{"compound": "C54 TiGe2", "space_group": "Fddd", "system": "(111) top surface, current in that plane and perpendicular to [1-10], single crystal with fully diffuse surfaces, with a the shortest axis and c the longest", "method": "r2SCAN + a Boltzmann size-effect model", "remark": "not checked against measurements; its bulk resistivity comes from a calculation that missed its lab check", "295 K resistivity of a square nanowire, 5 nm × 5 nm cross-section [μΩ cm]": 39.6, "295 K resistivity of a square nanowire, 10 nm × 10 nm cross-section [μΩ cm]": 26.6, "295 K resistivity of a square nanowire, 20 nm × 20 nm cross-section [μΩ cm]": 19.9}
{"compound": "YNi2Ge2", "space_group": "I4/mmm, no. 139", "system": "orientation-averaged, single crystal, diffuse surface scattering (p = 0)", "method": "r2SCAN + spin-orbit coupling + a Boltzmann size-effect model", "remark": "not checked against measurements; its bulk resistivity comes from a calculation that missed its lab check", "295 K resistivity of a square nanowire, 5 nm × 5 nm cross-section [μΩ cm]": 49.2, "295 K resistivity of a square nanowire, 10 nm × 10 nm cross-section [μΩ cm]": 36.8, "295 K resistivity of a square nanowire, 20 nm × 20 nm cross-section [μΩ cm]": 30.5, "295 K resistivity of a square nanowire, 50 nm × 50 nm cross-section [μΩ cm]": 26.8}
{"compound": "tungsten", "system": "monocrystalline with (001) top facet, current flow in the plane of that facet and normal to [100], zero surface specularity", "method": "r2SCAN + a Boltzmann size-effect model", "remark": "not checked against measurements", "295 K resistivity of a square nanowire, 5 nm × 5 nm cross-section [μΩ cm]": 24.6, "295 K resistivity of a square nanowire, 10 nm × 10 nm cross-section [μΩ cm]": 15.2, "295 K resistivity of a square nanowire, 20 nm × 20 nm cross-section [μΩ cm]": 10.1}
{"compound": "ScRuSi", "space_group": "Pnma, no. 62", "system": "monocrystalline with (010) top facet, current flow in the plane of that facet and normal to [100], zero surface specularity", "method": "r2SCAN + a Boltzmann size-effect model", "remark": "not checked against measurements; its bulk resistivity comes from a calculation that missed its lab check", "295 K resistivity of a square nanowire, 5 nm × 5 nm cross-section [μΩ cm]": 89.1, "295 K resistivity of a square nanowire, 10 nm × 10 nm cross-section [μΩ cm]": 78.5, "295 K resistivity of a square nanowire, 20 nm × 20 nm cross-section [μΩ cm]": 73.5}
{"compound": "Pt2CdZn", "space_group": "P4/mmm, no. 123", "system": "monocrystalline with (110) top facet, current flow in the plane of that facet and normal to [1-10], zero surface specularity", "method": "r2SCAN + a Boltzmann size-effect model", "remark": "not checked against measurements; its bulk resistivity comes from a calculation that missed its lab check", "295 K resistivity of a square nanowire, 5 nm × 5 nm cross-section [μΩ cm]": 22.5, "295 K resistivity of a square nanowire, 10 nm × 10 nm cross-section [μΩ cm]": 12.6, "295 K resistivity of a square nanowire, 20 nm × 20 nm cross-section [μΩ cm]": 7.57}
{"compound": "Mg2Cu", "space_group": "Fddd, no. 70", "system": "(001)-oriented top face, current lying in the (001) plane and normal to [110], single-crystalline, specularity p = 0, setting with a < b < c", "method": "r2SCAN + a Boltzmann size-effect model", "remark": "not checked against measurements; its bulk resistivity comes from a calculation that missed its lab check", "295 K resistivity of a square nanowire, 5 nm × 5 nm cross-section [μΩ cm]": 31.4, "295 K resistivity of a square nanowire, 10 nm × 10 nm cross-section [μΩ cm]": 18.5, "295 K resistivity of a square nanowire, 20 nm × 20 nm cross-section [μΩ cm]": 11.9}
{"compound": "C54 TiSi2", "space_group": "Fddd", "system": "(011) top surface, current in that plane and perpendicular to [100], single crystal with fully diffuse surfaces, with a the shortest axis and c the longest", "method": "r2SCAN + a Boltzmann size-effect model", "remark": "not checked against measurements; its bulk resistivity comes from a calculation that missed its lab check", "295 K resistivity of a square nanowire, 5 nm × 5 nm cross-section [μΩ cm]": 43.4, "295 K resistivity of a square nanowire, 10 nm × 10 nm cross-section [μΩ cm]": 27.3, "295 K resistivity of a square nanowire, 20 nm × 20 nm cross-section [μΩ cm]": 19.1}
{"compound": "Al8Mo3", "space_group": "C2/m", "system": "averaged over orientations, single crystal with fully diffuse surfaces", "method": "PBEsol + a Boltzmann size-effect model", "remark": "not checked against measurements; its bulk resistivity comes from a calculation that missed its lab check; it has a gap in HSE06, so may be no metal", "295 K resistivity of a square nanowire, 5 nm × 5 nm cross-section [μΩ cm]": 1120, "295 K resistivity of a square nanowire, 10 nm × 10 nm cross-section [μΩ cm]": 703, "295 K resistivity of a square nanowire, 20 nm × 20 nm cross-section [μΩ cm]": 477, "295 K resistivity of a square nanowire, 50 nm × 50 nm cross-section [μΩ cm]": 328}
{"compound": "L21 Rh2CuSn", "system": "orientation-averaged, single crystal, diffuse surface scattering (p = 0)", "method": "r2SCAN + a Boltzmann size-effect model", "remark": "not checked against measurements; its bulk resistivity comes from a calculation that missed its lab check", "295 K resistivity of a square nanowire, 5 nm × 5 nm cross-section [μΩ cm]": 31.3, "295 K resistivity of a square nanowire, 10 nm × 10 nm cross-section [μΩ cm]": 18.3, "295 K resistivity of a square nanowire, 20 nm × 20 nm cross-section [μΩ cm]": 11.6, "295 K resistivity of a square nanowire, 50 nm × 50 nm cross-section [μΩ cm]": 7.35}
{"compound": "LuNi2Si2", "space_group": "I4/mmm", "system": "averaged over orientations, single crystal with fully diffuse surfaces", "method": "r2SCAN + a Boltzmann size-effect model", "remark": "not checked against measurements; its bulk resistivity comes from a calculation that missed its lab check", "295 K resistivity of a square nanowire, 5 nm × 5 nm cross-section [μΩ cm]": 38.4, "295 K resistivity of a square nanowire, 10 nm × 10 nm cross-section [μΩ cm]": 27.8, "295 K resistivity of a square nanowire, 20 nm × 20 nm cross-section [μΩ cm]": 22.5, "295 K resistivity of a square nanowire, 50 nm × 50 nm cross-section [μΩ cm]": 19.4}
{"compound": "ε1-copper germanide", "space_group": "Pmmn, no. 59", "system": "top-surface normal (100), J in the surface plane, J ⊥ [001], single crystal, p = 0, b > a setting", "method": "r2SCAN + a Boltzmann size-effect model", "remark": "not checked against measurements; its bulk resistivity comes from a calculation that missed its lab check", "295 K resistivity of a square nanowire, 5 nm × 5 nm cross-section [μΩ cm]": 24.0, "295 K resistivity of a square nanowire, 10 nm × 10 nm cross-section [μΩ cm]": 15.8, "295 K resistivity of a square nanowire, 20 nm × 20 nm cross-section [μΩ cm]": 11.6}
{"compound": "titanium nitride", "system": "orientation-averaged, single crystal, diffuse surface scattering (p = 0)", "method": "r2SCAN + a Boltzmann size-effect model", "remark": "not checked against measurements; its bulk resistivity comes from a calculation that missed its lab check", "295 K resistivity of a square nanowire, 5 nm × 5 nm cross-section [μΩ cm]": 28.1, "295 K resistivity of a square nanowire, 10 nm × 10 nm cross-section [μΩ cm]": 21.9, "295 K resistivity of a square nanowire, 20 nm × 20 nm cross-section [μΩ cm]": 19.0, "295 K resistivity of a square nanowire, 50 nm × 50 nm cross-section [μΩ cm]": 17.4}
{"compound": "MnP-type nickel monosilicide", "space_group": "Pnma, no. 62", "system": "orientation-averaged, single crystal, diffuse surface scattering (p = 0)", "method": "r2SCAN + a Boltzmann size-effect model", "remark": "not checked against measurements; its bulk resistivity comes from a calculation that missed its lab check", "295 K resistivity of a square nanowire, 5 nm × 5 nm cross-section [μΩ cm]": 34.5, "295 K resistivity of a square nanowire, 10 nm × 10 nm cross-section [μΩ cm]": 21.7, "295 K resistivity of a square nanowire, 20 nm × 20 nm cross-section [μΩ cm]": 15.2, "295 K resistivity of a square nanowire, 50 nm × 50 nm cross-section [μΩ cm]": 11.4}
{"compound": "Zr4Al3", "space_group": "P6/mmm", "system": "(10-11) top surface, current along [-12-10], single crystal with fully diffuse surfaces", "method": "r2SCAN + a Boltzmann size-effect model", "remark": "not checked against measurements; its bulk resistivity comes from a calculation that missed its lab check", "295 K resistivity of a square nanowire, 5 nm × 5 nm cross-section [μΩ cm]": 68.3, "295 K resistivity of a square nanowire, 10 nm × 10 nm cross-section [μΩ cm]": 49.0, "295 K resistivity of a square nanowire, 20 nm × 20 nm cross-section [μΩ cm]": 39.2}
{"compound": "LaCu2", "space_group": "P6/mmm, no. 191", "system": "monocrystalline with (0001) top facet, current flow along [11-20], zero surface specularity", "method": "r2SCAN + a Boltzmann size-effect model", "remark": "not checked against measurements; its bulk resistivity comes from a calculation that missed its lab check", "295 K resistivity of a square nanowire, 5 nm × 5 nm cross-section [μΩ cm]": 31.2, "295 K resistivity of a square nanowire, 10 nm × 10 nm cross-section [μΩ cm]": 23.8, "295 K resistivity of a square nanowire, 20 nm × 20 nm cross-section [μΩ cm]": 20.0}
{"compound": "dinickel silicide", "space_group": "Pnma, no. 62", "system": "monocrystalline with (001) top facet, current flow in the plane of that facet and normal to [010], zero surface specularity", "method": "r2SCAN + a Boltzmann size-effect model", "remark": "not checked against measurements; its bulk resistivity comes from a calculation that missed its lab check", "295 K resistivity of a square nanowire, 5 nm × 5 nm cross-section [μΩ cm]": 34.9, "295 K resistivity of a square nanowire, 10 nm × 10 nm cross-section [μΩ cm]": 26.3, "295 K resistivity of a square nanowire, 20 nm × 20 nm cross-section [μΩ cm]": 21.7}
{"compound": "L21 Pd2ScAl", "system": "monocrystalline with (110) top facet, current flow in the plane of that facet and normal to [1-10], zero surface specularity", "method": "r2SCAN + a Boltzmann size-effect model", "remark": "not checked against measurements; its bulk resistivity comes from a calculation that missed its lab check; the lattice has imaginary phonons at 295 K in one or more functionals", "295 K resistivity of a square nanowire, 5 nm × 5 nm cross-section [μΩ cm]": 31.8, "295 K resistivity of a square nanowire, 10 nm × 10 nm cross-section [μΩ cm]": 26.5, "295 K resistivity of a square nanowire, 20 nm × 20 nm cross-section [μΩ cm]": 23.7}
{"compound": "Ru2B3", "space_group": "P63/mmc, no. 194", "system": "monocrystalline with (10-11) top facet, current flow in the plane of that facet and normal to [-12-10], zero surface specularity", "method": "r2SCAN + a Boltzmann size-effect model", "remark": "not checked against measurements; its bulk resistivity comes from a calculation that missed its lab check", "295 K resistivity of a square nanowire, 5 nm × 5 nm cross-section [μΩ cm]": 29.9, "295 K resistivity of a square nanowire, 10 nm × 10 nm cross-section [μΩ cm]": 18.9, "295 K resistivity of a square nanowire, 20 nm × 20 nm cross-section [μΩ cm]": 13.4}
{"compound": "D022 NbPd3", "system": "orientation-averaged, single crystal, diffuse surface scattering (p = 0)", "method": "PBEsol + a Boltzmann size-effect model", "remark": "not checked against measurements; its bulk resistivity comes from a calculation that missed its lab check", "295 K resistivity of a square nanowire, 5 nm × 5 nm cross-section [μΩ cm]": 41.9, "295 K resistivity of a square nanowire, 10 nm × 10 nm cross-section [μΩ cm]": 27.5, "295 K resistivity of a square nanowire, 20 nm × 20 nm cross-section [μΩ cm]": 20.1, "295 K resistivity of a square nanowire, 50 nm × 50 nm cross-section [μΩ cm]": 15.7}
{"compound": "ScRu3C", "space_group": "Pm-3m, no. 221", "system": "monocrystalline with (111) top facet, current flow along [10-1], zero surface specularity", "method": "r2SCAN + a Boltzmann size-effect model", "remark": "not checked against measurements; its bulk resistivity comes from a calculation that missed its lab check", "295 K resistivity of a square nanowire, 5 nm × 5 nm cross-section [μΩ cm]": 39.6, "295 K resistivity of a square nanowire, 10 nm × 10 nm cross-section [μΩ cm]": 26.3, "295 K resistivity of a square nanowire, 20 nm × 20 nm cross-section [μΩ cm]": 19.5}
{"compound": "B19 WIr", "space_group": "Pmma, no. 51", "system": "orientation-averaged, single crystal, diffuse surface scattering (p = 0)", "method": "r2SCAN + spin-orbit coupling + a Boltzmann size-effect model", "remark": "not checked against measurements; its bulk resistivity comes from a calculation that missed its lab check", "295 K resistivity of a square nanowire, 5 nm × 5 nm cross-section [μΩ cm]": 32.1, "295 K resistivity of a square nanowire, 10 nm × 10 nm cross-section [μΩ cm]": 22.9, "295 K resistivity of a square nanowire, 20 nm × 20 nm cross-section [μΩ cm]": 18.3, "295 K resistivity of a square nanowire, 50 nm × 50 nm cross-section [μΩ cm]": 15.7}
{"compound": "CaZn5", "space_group": "P6/mmm", "system": "averaged over orientations, single crystal with fully diffuse surfaces", "method": "PBEsol + a Boltzmann size-effect model", "remark": "not checked against measurements; its bulk resistivity comes from a calculation that missed its lab check", "295 K resistivity of a square nanowire, 5 nm × 5 nm cross-section [μΩ cm]": 36.8, "295 K resistivity of a square nanowire, 10 nm × 10 nm cross-section [μΩ cm]": 24.3, "295 K resistivity of a square nanowire, 20 nm × 20 nm cross-section [μΩ cm]": 18.0, "295 K resistivity of a square nanowire, 50 nm × 50 nm cross-section [μΩ cm]": 14.4}
{"compound": "MgAl2", "space_group": "I41/amd, no. 141", "system": "monocrystalline with (100) top facet, current flow in the plane of that facet and normal to [010], zero surface specularity", "method": "r2SCAN + a Boltzmann size-effect model", "remark": "not checked against measurements; its bulk resistivity comes from a calculation that missed its lab check", "295 K resistivity of a square nanowire, 5 nm × 5 nm cross-section [μΩ cm]": 25.1, "295 K resistivity of a square nanowire, 10 nm × 10 nm cross-section [μΩ cm]": 15.6, "295 K resistivity of a square nanowire, 20 nm × 20 nm cross-section [μΩ cm]": 10.8}
{"compound": "Li2RhGa", "space_group": "F-43m, no. 216", "system": "orientation-averaged, single crystal, diffuse surface scattering (p = 0)", "method": "r2SCAN + spin-orbit coupling + a Boltzmann size-effect model", "remark": "not checked against measurements; its bulk resistivity comes from a calculation that missed its lab check", "295 K resistivity of a square nanowire, 5 nm × 5 nm cross-section [μΩ cm]": 26.7, "295 K resistivity of a square nanowire, 10 nm × 10 nm cross-section [μΩ cm]": 17.4, "295 K resistivity of a square nanowire, 20 nm × 20 nm cross-section [μΩ cm]": 12.7, "295 K resistivity of a square nanowire, 50 nm × 50 nm cross-section [μΩ cm]": 9.93}